Computed values

orthorhombic AgBiCuO<sub>4</sub> (Imma, No. 74) / r²SCAN / mass per unit volume 7.72 g/cm3
monoclinic BaZnIrO<sub>5</sub> (C2/c, No. 15) / r²SCAN / mass per unit volume 7.08 g/cm3
orthorhombic AuRhSnS<sub>3</sub> (Cmcm, No. 63) / r²SCAN / mass per unit volume 6.98 g/cm3
tetragonal Au<sub>6</sub>GaBi (P4/mmm, No. 123) / r²SCAN (remark: elastically unstable) / mass per unit volume 14.9 g/cm3
rhombohedral Zn<sub>4</sub>Ga (R-3m, No. 166) / r²SCAN (remark: elastically unstable) / mass per unit volume 7.31 g/cm3
orthorhombic Ba<sub>2</sub>Sr<sub>3</sub>Mg<sub>2</sub> (Cmmm, No. 65) / r²SCAN / mass per unit volume 2.86 g/cm3
BaSr3Pd (Cmc21) / r²SCAN+rVV10 / mass per unit volume 3.57 g/cm3
cubic Yb<sub>3</sub>GaC (Pm-3m, No. 221) / r²SCAN / mass per unit volume 8.95 g/cm3
tetragonal Ba<sub>2</sub>Pt<sub>3</sub>CuZn<sub>4</sub> (P-4m2, No. 115) / r²SCAN / mass per unit volume 9.54 g/cm3
tetragonal Ca<sub>2</sub>PdCu<sub>3</sub>Sn<sub>4</sub> (P-4m2, No. 115) / r²SCAN / mass per unit volume 6.61 g/cm3
Pd6Ga (R-3m) / r²SCAN (remark: elastically unstable) / mass per unit volume 11.3 g/cm3
monoclinic Sr<sub>2</sub>TiSnO<sub>6</sub> (C2/m, No. 12) / r²SCAN / mass per unit volume 5.78 g/cm3
trigonal CoCrTeO<sub>6</sub> (P-31c, No. 163) / r²SCAN+U / mass per unit volume 5.77 g/cm3
tetragonal Ba<sub>2</sub>Au<sub>7</sub>Bi (P-4m2, No. 115) / r²SCAN / mass per unit volume 12.2 g/cm3
hexagonal Ba<sub>2</sub>Pd<sub>6</sub>P<sub>3</sub> (P-62m, No. 189) / r²SCAN / mass per unit volume 7.68 g/cm3
AgSb3S5 (C2/m) / r²SCAN / mass per unit volume 4.94 g/cm3
monoclinic MoSi<sub>2</sub>O<sub>6</sub> (C2/c, No. 15) / r²SCAN+U / mass per unit volume 3.73 g/cm3
hexagonal Y<sub>3</sub>NiSn<sub>3</sub>Ge<sub>2</sub> (P-62m, No. 189) / r²SCAN / mass per unit volume 6.88 g/cm3
orthorhombic Sc<sub>2</sub>RuIrGa<sub>4</sub> (Amm2, No. 38) / r²SCAN / mass per unit volume 8.26 g/cm3
orthorhombic YTiF<sub>6</sub> (Immm, No. 71) / r²SCAN+U / mass per unit volume 2.91 g/cm3
cubic Zr<sub>12</sub>Co<sub>6</sub>Sn (Im-3, No. 204) / r²SCAN / mass per unit volume 7.11 g/cm3
orthorhombic C<sub>12</sub>H<sub>16</sub>CoN<sub>2</sub>O<sub>8</sub> (Imm2, No. 44) / r²SCAN+rVV10 / mass per unit volume 1.84 g/cm3
orthorhombic MgBi<sub>2</sub> (Cmcm, No. 63) / r²SCAN+rVV10 / mass per unit volume 8.76 g/cm3
tetragonal ordered Ba<sub>0.75</sub>Sr<sub>0.0625</sub>Ca<sub>0.1875</sub> (P4/mmm, No. 123) / r²SCAN / mass per unit volume 3.11 g/cm3
cubic Zr<sub>6</sub>IrSn (Pm-3, No. 200) / r²SCAN / mass per unit volume 8.51 g/cm3
tetragonal ScPd<sub>2</sub>Ag (P4/mmm, No. 123) / r²SCAN (remark: elastically unstable) / mass per unit volume 9.07 g/cm3
tetragonal YbGa<sub>5</sub> (I4/mmm, No. 139) / r²SCAN / mass per unit volume 7.46 g/cm3
monoclinic Tl<sub>2</sub>AgU<sub>2</sub>Se<sub>6</sub> (C2/m, No. 12) / r²SCAN+rVV10 / mass per unit volume 7.36 g/cm3
GeO (I4/m) / r²SCAN+rVV10 (remark: elastically unstable) / mass per unit volume 4.33 g/cm3
RhPd2In3 (P4/mmm) / r²SCAN (remark: elastically unstable) / mass per unit volume 10.7 g/cm3
monoclinic Ag<sub>3</sub>SbTe<sub>4</sub> (C2/m, No. 12) / r²SCAN+rVV10 / mass per unit volume 7.58 g/cm3
tetragonal Ba<sub>2</sub>Pt<sub>4</sub>In<sub>3</sub>Bi (P-4m2, No. 115) / r²SCAN / mass per unit volume 10.7 g/cm3